[DFT (PBEsol)] rhombohedral CoRu4 [R-3m], (10-11)-oriented surface, 9.1 Å film: DOS within ~0.2 eV of EF = 1.432 states/eV per atom, spin polarisation in the vicinity of the Fermi level = -3.48 %, largest on-site spin moment = 1.403 μ_B
[optPBE-vdW] trigonal Sc3As2S [P-3m1], (10-10)-oriented surface, 9.8 Å film: DOS within ~0.2 eV of EF = 0.818 states/eV per atom
[DFT (PBEsol)] triclinic CaGe2O5 [P-1], silicon substituting for oxygen (SiO) (site 1 of 5), 1 in 20: ΔE_sub = 5.19 eV
[DFT (PBEsol)] ScCrO3 [Pnma], (001) surface, 7.5 Å film (remark: not the ground state): net magnetization = 0.60 μ_B/atom
[DFT (PBEsol)] Y4PtAl3 [Pmm2], neutral Y vacancy (next to 6 Al and 1 Pt), 32-atom cell: DOS within ~0.4 eV of EF = 0.864 states/eV per atom
[WC] monoclinic Bi2ScS4Cl [C2/m], iodine substituting for sulfur (IS) (next to 1 Bi and 2 Sc), 1 in 12: calculated width of the largest electronic gap close to EF = 1.351 eV, calculated occupied-unoccupied gap = 0.000 eV
[DFT-LDA] tetragonal ZnZr2ScN [P4/mmm]: DOS within ~0.4 eV of EF = 0.486 states/eV per atom
[hybrid DFT (HSE06)] orthorhombic AlZn2Au2 [Cmc2_1], (100)-oriented surface, 8.7 Å film (remark: doubtful): DOS within ~0.2 eV of EF = 0.206 states/eV per atom
[hybrid DFT (HSE06)] tetragonal ZnAcPO [P4/nmm], (100)-oriented surface, 10.2 Å film: γ_surf = 0.90 J m-2
[PET-OMat-S+D3(BJ) (machine-learned potential)] Cs2InBr5 [I4mm]: B0 = 10 GPa
[DFT (PBEsol)] tetragonal Al4NiCo3 [P4/mmm], neutral vacancy on the nickel sublattice (VNi), 32-atom cell, from the pure elements: formation enthalpy = 1.18 eV
[DFT (r2SCAN)] monoclinic Ag2Cr2SbS6 [C2/m], vanadium substituting for chromium, 1 in 6: M_tot per cell = 14 μ_B, largest on-site spin moment = 2.764 μ_B
[DFT (r2SCAN)] triclinic Ba2PN3 [P-1], strontium substituting for barium (SrBa) (11-fold site), 1 in 12: ΔE_sub = -0.20 eV
[DFT (r2SCAN)] monoclinic ordered W0.75Mo0.25O2 [Cm], neutral vacancy on the oxygen sublattice (VO) (site 4 of 8), 36-atom cell, from the pure elements: formation enthalpy = 4.92 eV
[DFT (PBEsol)] tetragonal Sn2La4O [I4/mmm], (100)-oriented surface, 4.8 Å film: WF = 2.81 eV
[HISS] orthorhombic CuV3 [Cmmm], (010)-oriented surface, 9.7 Å film: calculated electronic band gap = 0.00 eV
[r²SCAN-L] Ba4AuAg2 [C2/m]: DOS within ~0.2 eV of EF = 0.749 states/eV per atom
[hybrid DFT (HSE06)] hexagonal Hf4C2SbAs [P-6m2], (11-20)-oriented surface, 5.1 Å film (remark: doubtful: it includes the strain energy of another functional's geometry): γ_surf = 2.08 J m-2
[DFT (r2SCAN)] Rh5Cu [P4/mmm], (101) surface, 7.8 Å film: ⟨dNN⟩ = 2.569 Å, slab thickness between the outermost nuclei = 6.721 Å, shortest interatomic distance = 2.540 Å
[DFT (r2SCAN)] MgCd2STe2 [Imm2], (010) surface, 6.6 Å film: γ_surf = 0.32 J m-2
[WC] orthorhombic AuRh2La2 [Cmmm]: DOS within ~0.2 eV of EF = 0.642 states/eV per atom
[DFT (PBEsol)] rhombohedral Mo4V3 [R-3], iron substituting for molybdenum (Fe_Mo) (next to 2 Mo and 6 V), 1 in 16: DOS within ~0.4 eV of EF = 0.679 states/eV per atom
[DFT (PBEsol)] Cs2AlF5 [P4/mmm], Si substituting for Al, 1 in 4: ΔE_sub = 4.00 eV
[optB88-vdW] orthorhombic TaAgS3 [Cmcm], gold substituting for silver (AuAg), 1 in 6 (remark: doubtful: it includes the strain energy of another functional's geometry): ΔE_sub = 0.34 eV